DFT results

Ba₃ScRhBi₄ [P2₁2₁2₁, No. 19] / r2SCAN meta-GGA / volume per atom 35.8 Å3/atom
TiAlAs₂ [Pnnm, No. 58] / r2SCAN+rVV10 / volume per atom 19.8 Å3/atom